Simulation summary

M-type GdTaO₄ was studied in PBEsol, at the ground state's structure, where its estimated depth of Ce³⁺'s 5d level below the conduction band equals 0.16 eV.
Fe9Co4Zn12 (I4/mmm) was studied in a learned potential, on slabs that it relaxed and DFT didn't, where its mean surface energy of the equilibrium shape, from slabs that a learned potential relaxed and DFT didn't equals 1.45 J/m², its share of the equilibrium shape on its main form of face, from slabs that a learned potential relaxed and DFT didn't equals 51 %, its flatness of the equilibrium shape, from slabs that a learned potential relaxed and DFT didn't equals 1, its elongation of the equilibrium shape, from slabs that a learned potential relaxed and DFT didn't equals 1.34 and its sphericity of the equilibrium shape, from slabs that a learned potential relaxed and DFT didn't equals 0.91.